Computed values

Formula  Symmetry  System  Method  Formation enthalpy [eV/atom]  measured
CaAl3 intermetallic  Cmcm  -  r²SCAN  -0.20  -
Ca2In2O5 (calcium indium oxide)  Cc  -  r²SCAN  -2.40  -
K3AgMg4(AsO4)2(PO4)2·4H2O  P1  -  HSE06  -1.86  -
In2AlP3 (indium aluminum phosphide)  Cmc21  -  HSE06  -0.47  -
MgWN2 (magnesium tungsten nitride)  P-6m2  non-spin-polarized  r²SCAN  -0.95  -
beta-vanadium(V) oxide  P21/m  -  r2SCAN+D4  -2.49  V2O5 (Pmmn): formation enthalpy = -1552 kJ/mol, or -2.298 eV/atom (298 K)
Mg4TeSe2S  Pmm2  -  r2SCAN+rVV10  -1.37  -
GeSi9  I-4  -  HSE06  0.01  -
BaSc4ReOsSb  Cmcm  -  r2SCAN+rVV10  -0.56  -
Zr6Cu3P8  Pm  -  r²SCAN  -1.13  -
Cs2HfO3  Cmce  -  r2SCAN+rVV10  -2.66  -
Pt4CuAl intermetallic  Cmmm  -  r²SCAN  -0.54  -
Cu3Ga intermetallic  Pmmn  -  r²SCAN  -0.10  -
Bi3RuNb12O36 (bismuth ruthenium niobium oxide)  Pm  -  r²SCAN  -2.54  -
aluminium telluride  Cmc21  -  HSE06  -0.56  Al2Te3 (phase not stated): formation enthalpy = -78 kcal/mol (298 K, combustion microbomb calorimetry)
ZnHfN2  P63mc  -  r²SCAN  -1.17  -